Computed values

[r2SCAN meta-GGA] Mg occupying Al sites at a symmetric tilt boundary in CsCl-type RuAl (Σ = 5, boundary plane (310), tilt axis [001]), number of solute atoms per unit GB area = 3.55 nm⁻²: minimum Mg-Ru distance = 2.60 Å, minimum Mg-Al distance = 2.63 Å, minimum Mg-Mg distance = 2.98 Å, magnesium solute charge by Bader partitioning = 1.57 e, extra boundary-normal displacement of the grains compared with the clean boundary (positive = expansion) = 0.05 Å